Cu9Au2Ag in P-3m1 was studied in optPBE-vdW, where its density of states within about 0.4 eV of the Fermi energy equals 0.277 states/eV per atom.
Within PET-OMAD-S (machine-learned potential), AuHf2C in R3m is found to have an elastic constant C44 of 53.34 GPa, a polycrystalline Poisson's ratio ν (Hill average) of 0.326, an aggregate compressional wave velocity V_P of 4.004 km/s, a S-wave velocity of the polycrystalline material of 2.035 km/s and a Debye temperature Θ_D from the average sound velocity of 269.5 K.
Within N12, GaRhRuHf in F-43m is found to have a density of states within about 0.2 eV of the Fermi energy of 0.095 states/eV per atom.
GaZn2CuTe4 in I-42m was studied in PET-OMat-S (machine-learned potential), where its mean atomic volume equals 28.8 Å^3/atom.
Within r²SCAN+D3(BJ), PtHf2S6 in P-3m1 (uniaxial strain ε = +1% along [11-20]) is found to have a frequency of the lowest Γ-point optical mode (negative values denote imaginary frequencies) of 21.38 cm-1.
Pd2Te2SeS in Pm was studied in r²SCAN+SOC, where its calculated band gap E_g equals 0.00 eV.
CuV3Ta2 in R-3m was studied in DFT (PBEsol), where its B_0 equals 208 GPa.
Pt2Nb in Cmcm was studied in PBEsol+DMFT, where its calculated band gap E_g equals 0.00 eV.